DFT results

Task: estimate the DFT (r2SCAN) result for monoclinic YIn3N4 (Cm).
Answer: density 6.26 g/cm³, energy above competing phases 80 meV/atom and cohesive energy 4.29 eV/atom

Q: What does r2SCAN+U give for monoclinic Li4AlCr3O8 (P2/m)?
A: The density is 4.11 g/cm³ and the energy above competing phases is 2 meV/atom.

Task: estimate the r2SCAN+rVV10 result for orthorhombic Rb2Te2 (Pbam).
Answer: density 4.55 g/cm³, energy above competing phases -24 meV/atom and cohesive energy 2.68 eV/atom

Task: estimate the DFT (r2SCAN) result for monoclinic Cs2Na2B10O17 (C2/c).
Answer: density 3.01 g/cm³, energy above competing phases -6 meV/atom and cohesive energy 6.24 eV/atom

Task: estimate the DFT (r2SCAN) result for Y2Mn5Co12 (R-3m).
Answer: density 7.52 g/cm³, energy above competing phases 110 meV/atom, cohesive energy 4.32 eV/atom and states at Fermi level 0.42 per eV per atom

Task: estimate the r2SCAN+rVV10 result for orthorhombic cesium nitrate (Pmmn).
Answer: density 3.86 g/cm³, energy above competing phases -148 meV/atom and cohesive energy 3.96 eV/atom
Experiment gives CsNO3 (α) a density of 3.685 g/cm³ (293 K).

Task: estimate the r2SCAN+rVV10 result for tetragonal ordered ZnSn0.5Ge0.5P2 (I-4).
Answer: density 4.40 g/cm³, energy above competing phases 7 meV/atom and cohesive energy 3.40 eV/atom

Task: estimate the r2SCAN+U result for monoclinic Dy2NiPtO6 (P21/c).
Answer: density 9.85 g/cm³ and energy above competing phases 15 meV/atom